crystal, space group, case, method, result, experimental value
Pb2MgWO6, Pnma, -, r²SCAN, clamped-ion dielectric permittivity ε(∞) 5.41; ionic dielectric constant 61.1; n 2.33; optical birefringence 0.094; electronic zero-frequency reflectivity R(0) 0.159; electronic polarizability 18.5 Å³ per formula unit, -
hexagonal diamond silicon, -, -, r²SCAN, hull distance 13 meV atom⁻¹; energy of cohesion 4.65 eV atom⁻¹; mass density 2.31 g/cm^3, "Si (Fd-3m): cohesive energy 446 kJ/mol (enthalpy of atomisation at 298 K), density 2.33 g/cm³ (bulk)"
AlWO4, Cmmm, -, PBEsol+U, clamped-ion dielectric permittivity ε(∞) 4.76; ionic dielectric constant 17.3; n 2.18; optical birefringence 0.300; electronic zero-frequency reflectivity R(0) 0.138; electronic polarizability 8.07 Å³ per formula unit, -
MnSeO4 (manganese selenate), #63, XPS Mn 2p3/2 signal, HSE06, EB referred to the valence-band maximum (VBM) 638.04 eV, -
BeP2, P41212, -, r²SCAN, clamped-ion dielectric permittivity ε(∞) 8.46; ionic dielectric constant 0.30; n 2.91; optical birefringence 0.109; electronic zero-frequency reflectivity R(0) 0.238; electronic polarizability 8.38 Å³ per formula unit, -
BaScSe2F, P4/mmm, at 600 K, r²SCAN, lattice thermal conductivity κL in the a direction 1.8 W m⁻¹ K⁻¹; LTC along the b-axis 1.8 W m⁻¹ K⁻¹; LTC along the c-axis 3.3 W m⁻¹ K⁻¹, -
MgCd2Te3, #9, conduction-band electrons, HSE06 + SOC, peak thermoelectric power factor per relaxation time at 300 K 1.5 ×10¹⁰ W/(m K² s); peak thermoelectric power factor per relaxation time at 600 K 4.0 ×10¹⁰ W/(m K² s); peak thermoelectric power factor per relaxation time at 900 K 7.1 ×10¹⁰ W/(m K² s), -
YAgSi, #189, conduction-band electrons, HSE06 + SOC, peak thermoelectric power factor per relaxation time at 300 K 3.7 ×10¹⁰ W/(m K² s); peak thermoelectric power factor per relaxation time at 600 K 8.3 ×10¹⁰ W/(m K² s); peak thermoelectric power factor per relaxation time at 900 K 11 ×10¹⁰ W/(m K² s), -